{"formula": "freestanding (001)-oriented antipolar Pbca Hf₀.₅Zr₀.₅O₂ thin film with a thickness of 6 cation layers", "case": "indexed on a 10.0 × 5.2 × 5.1 Å cell, Hf and Zr in alternate planes, bare, doped with 1 Ge for Hf per 53 Å² cell, dopants in the middle layers", "xc": "r2SCAN+rVV10", "remark": "not checked against measurements", "average effective coordination number (ECN) of germanium atoms": 5.7, "mean distance from Ge to its bonded neighbours [Å]": 1.934, "average q_Bader(Ge) [e]": 2.48, "average change in the vectors between bonded atoms far from any dopant [Å]": 0.04}